Compound  Space group  Functional  Raman scattering efficiency of the strongest peak above 50 cm⁻¹ (HSE06) [10⁻⁹ per cm and steradian]  HSE06-calculated total Raman efficiency S_tot for shifts above 50 cm⁻¹ without LO lines [10⁻⁹ per cm and steradian]  HSE06 area fraction of the strongest peak in the Raman spectrum [%]  ω_max(Γ) in HSE06 without LO-TO splitting [cm⁻¹]
NO3Br  P2_12_12_1  HSE06+D3  982.6  3951.4  25  1686
magnesium cadmium telluride (MgCd2Te3)  Cc  HSE06  114.9  481.7  24  252